Simulation summary

Crystal, Case, Method, Remark, Barrier height ΔE‡ above the adsorbed pre-reaction complex [eV], E(TS) − E(separated reactants) [eV], Backward barrier [eV], "Overall reaction barrier, taken as the greatest climb from any state to one after it [eV]"
amorphous SiO2 with a surface F coverage of 4.1 nm⁻², "etch step (*O)3SiF + ClF3(g) → (*O)2SiF2 + *OClF2 (ClF3 breaking the Si-O back bond), at the Si that starts bonded to F at 1.56, O at 1.61, O at 1.62 and O at 1.64 Å, whose 1.64 Å bond breaks, 1.45 nm² cell", HSE06-D3(BJ)//r2SCAN+rVV10 with a CCSD(T) cluster correction, "r2SCAN+rVV10 missed its lab check on barriers; a lower path may exist; one patch of a glass that a learned potential made; one site of one small amorphous model; the surface is metastable, as it has a lower form", 1.05, 0.67, 1.90, 1.05